First-principles data

Dy2Hf2Mo7O28 (space group C2/c) / HSE (remark: 4f levels left out) / calculated band gap 4.7 eV
D023 Pd3Tl / r²SCAN / Fermi-level DOS projected onto Pd 4d orbitals (per eV per Pd atom) 0.18 / Fermi-level DOS projected onto Tl 6s orbitals (per eV per Tl atom) 0.063 / Fermi-level DOS projected onto Tl 6p orbitals (per eV per Tl atom) 0.10
Y4IrPd3 (space group P4/mmm) / r²SCAN / density of states at the Fermi level 0.55 per eV per atom
CaPt4Au8 (space group I4/mmm) / r²SCAN / average net Bader charge per Ca atom 1.55 e / average net Bader charge per Pt atom -0.19 e / average net Bader charge per Au atom -0.10 e
La2MgBi5 (space group Cmmm) / r²SCAN+rVV10 / volume 30 Å^3/atom
SrGaAlTe4 (space group P4/nbm) / r²SCAN+rVV10 / me* (∥ ab) 0.28 m0 / effective electron mass in the c direction 0.24 m0
Ba2MgPd3Sb4 (space group P-4m2) / r²SCAN+rVV10 / B0 72 GPa
ScMg3Au12 (space group P4/mmm) / r²SCAN / average net Bader charge per Sc atom 1.75 e / average net Bader charge per Mg atom 1.65 e / average net Bader charge per Au atom -0.56 e